Simulation summary

## ordered GaSe0.25S0.75 [P3m1], point defect V_S^× (site 2 of 3), under -2.4% of biaxial strain in the (0001) plane, 32-atom cell
SCAN results
calculated largest gap near EF: 0.703 eV
calculated HOMO-LUMO gap: 0.703 eV

## lithium orthosilicate [P-1], point defect F_O (site 2 of 4), 1 in 16
DFT (r2SCAN) results
calculated largest gap near EF: 4.987 eV
calculated HOMO-LUMO gap: 0.000 eV

## tetragonal H2LiN
hybrid DFT (HSE06) results
calculated largest gap near EF: 4.910 eV
calculated HOMO-LUMO gap: 4.910 eV

## GaAl5N6 [P3m1], neutral Al vacancy (site 5 of 5), 48-atom cell
DFT-PBEsol results
remark: doubtful: the moment doesn't fit the electron count, so bands are partly filled on this k-mesh
calculated largest gap near EF: 2.356 eV
calculated HOMO-LUMO gap: 0.000 eV